Calculated properties

| compound | symmetry | system | method | average DOS within approximately ±0.4 eV of the Fermi level [states/eV per atom] |
|---|---|---|---|---|
| CoTe | P4/nmm | chlorine incorporated on the tellurium sublattice (ClTe), substitution level 1/16 | LDA | 1.032 |
| Ca2CoSn8 | P4/mmm | neutral missing tin atom (VSn) (site 2 of 3), 33-atom simulation cell | r2SCAN | 0.462 |
| Nb4W3 | P1 | - | r2SCAN | 0.784 |
| LaAuIn5 | P4/mmm | neutral indium antisite on the lanthanum site (InLa), 28-atom simulation cell | HSE06 | 0.383 |
| Ca2Pd6Sb3 | P31m | - | OFR2 | 0.389 |
| CaF2-type PtAl2 | - | indium incorporated on the platinum sublattice (InPt), substitution level 1/16 | HSE06 | 0.307 |
| Ca2Pd4AlGe3 | P-4m2 | In substituting for Al, 1 in 4 | r2SCAN | 0.484 |
| Sc4PtAu3 | Pmmm | - | SOGGA | 0.773 |